Calculated properties

Cs2BaCd2Te4 (space group C2/m); PET-OMat-S (machine-learned potential) (remark: without LO-TO splitting); maximum zone-center phonon frequency (no LO-TO splitting) 151 cm-1
TiNb2Ru3 (space group P-3m1), (10-10) surface, 11.4 Å film; r2SCAN meta-GGA; computed E$_{g}$ 0.0 eV